Calculated properties

Crystal & Case & Method & Remark & Integrated IR absorption intensity per cell, polarised along the surface normal [km/mol] \\
\hline
bare (0001)-oriented Ru & band of the skeletal bend at N bonded to two C and two Ru (mixed with the rock of CH3 bonded to N; skeletal bend at N bonded to two C, Ru and Ti; the higher in wavenumber of 2 such; 2 modes per cell) at the reacting site after the step Ti(NMe2)4 → Ti(NMe2)3* + NMe2*, 1.0 nm² surface cell & GGA-PBEsol & not checked against measurements; the product may have lower forms & 2.1 \\
α-cristobalite SiO2(101) surface with 4.9 single silanol groups per nm² & band of the Mo-Cl stretch of Cl bonded to Mo (one mode per cell) at the reacting site after the step O-MoCl4* + BEt3 → O-MoEtCl3* + BEt2Cl (earlier: MoCl5 binds at O-H and loses Cl as HCl), 1.6 nm² surface cell & rev-vdW-DF2 & not checked against measurements; the product may have lower forms; less sure, as it couples to atoms that were held & 6.6 \\
GaN(10-10) passivated with one NH2 group on every outermost Ga and one H atom on every outermost N & band of the wag of NH2 bonded to Ga (2 modes per cell) at the reacting site before the step N-H* + SiMe3(NMe2) → N-SiMe3* + HNMe2, 1.0 nm² surface cell & r2SCAN+rVV10 & not checked against measurements & 10 \\
a-InGaZnO4 with 6.9 surface OH sites per nm² & band of the symmetric C-H stretch of CH3 bonded to C (2 modes per cell) at the reacting site before the step O-AlMe(OiPr)* + H2O → O-Al(OH)(OiPr)* + CH4 (earlier: AlMe2(OiPr) monomer binds at O-H and loses Me as CH4), 1.2 nm² surface cell & rev-vdW-DF2 & not checked against measurements; one small patch, and a learned potential made the glass & 4.8 \\
β-phase Si3N4 (0001) surface with areal densities of 6.0 NH2/nm² and 6.0 NH/nm² & band of the symmetric Si-N stretch of NH bonded to two Si (mixed with the motion of the slab's own bonds; bend of SiH bonded to two Cl and N; one mode per cell) at the reacting site after the step N-H* + SiHCl3 → N-SiHCl2* + HCl, 1.5 nm² surface cell & r2SCAN+rVV10 & not checked against measurements; the product may have lower forms; less sure, as it couples to atoms that were held & 0.2 \\
bare silicon (001) surface with a 2×1 reconstruction & band of the wag of GeH2 bonded to C and Si (mixed with the rock of CH3 bonded to Ge; one mode per cell) at the reacting site after the step GeH3CH3(g) → GeH2CH3* + H* (at the two atoms of one dimer (bare Si and bare Si)), 2.4 nm² surface cell & rev-vdW-DF2 & not checked against measurements; the product may have lower forms & 21 \\